| formula | space group | system | method | remark | minimum optical phonon frequency ω_min at the Γ point (imaginary modes negative) [1/cm] |
|---|---|---|---|---|---|
| Sc2ZnO4 | R3m, #160 | - | MACE-MPA-0 (machine-learned potential) | - | 89.86 |
| Sc2GaIn3N6 | Cm, #8 | - | PET-MAD-S 1.6+D3(BJ) (machine-learned potential) | - | 69.05 |
| In6AlP3Sb4 | R3m, #160 | at p = 1 GPa | GGA-PBEsol | - | 21.33 |
| ordered ZnSe0.5Te0.5 | P3m1, #156 | +3% axial strain in the [0001] direction | GGA-PBE | - | 45.83 |
| Ta3Mg | Pm-3n, #223 | - | r²SCAN | - | 33.58 |
| NiCuIn | P3m1 | - | MACE-MPA-0 (machine-learned potential) | - | 50.81 |
| ordered Ba0.5Sr0.5HfO3 | P4/mmm, #123 | - | GGA-PBEsol | doubtful | -88.55 |
| VCrMo4N6 | P3m1 | - | PET-OMat-S (machine-learned potential) | - | 97.73 |
| Ga2AlSb3 | Imm2, #44 | at p = 4.5 GPa | GGA-PBE | - | 51.98 |
| Ge (germanium) | P6_3/mmc, #194 | - | GGA-PBEsol | - | -40.28 |
| chalcopyrite copper gallium diselenide | - | +0.5% axial strain in the [001] direction | PET-OMAD-S+D3(BJ) (machine-learned potential) | - | 54.76 |
| AgAlSeS | I212121 | -1% biaxial strain in the (001) plane | GGA-PBEsol | - | 10.20 |